DFT results

| compound | system | theory | remark | modification-induced vacuum level shift, measured against the potential deep inside the slab [eV] |
|---|---|---|---|---|
| Ge(100)-(2×1), with one H on each dimer atom, after adsorbing 18.8 O per nm² | 1.28 nm² cell | HSE06//r²SCAN+rVV10 | a rebuilt layer, which a real surface needn't reach; r2SCAN+rVV10 missed its lab check on level shifts | 1.81 |